Calculated properties

Calculations on Na₂SrO₄ [I4̄2d, tetragonal] with r2SCAN yield a D_calc of 3.12 g cm⁻³, a formation energy ΔEcp relative to the most competing phases of 46 meV per atom and a crystal binding energy relative to isolated atoms of 3.72 eV atom⁻¹.
With r2SCAN, we obtain for Pt₁₂Ni₁₂B [Fmmm, orthorhombic] a D_calc of 15.61 g cm⁻³, a formation energy ΔEcp relative to the most competing phases of 32 meV per atom, a crystal binding energy relative to isolated atoms of 5.33 eV atom⁻¹ and a total DOS at the Fermi energy of 0.86 per eV per atom.